MACE-MPA-0 (machine-learned potential) gives a (11-20)-oriented surface of Ac1 O6 Sc1 Te1 (P312) (t_film = 5.4 Å) a surface energy σ of 0.97 J/m2.

PET-OMat-S+D3(BJ) (machine-learned potential) gives MgAl2Se3S (Cm) a formation energy per atom of -1.02 eV/atom.

HSE predicts that a neutral Zn vacancy defect (VZn) (8-fold site) in Au4 Ca2 Sn1 Zn3 (P-4m2) (30-site supercell) has a DOS within ~0.4 eV of E_F of 0.339 states/eV per atom.

GGA-PBEsol gives Ba1 Ir1 O1 Pt1 S5 (P1) a DOS within ~0.4 eV of E_F of 0.585 states/eV per atom, a spin polarization P close to the Fermi level of -9.73 % and a maximum atom-resolved spin moment of 0.171 μB.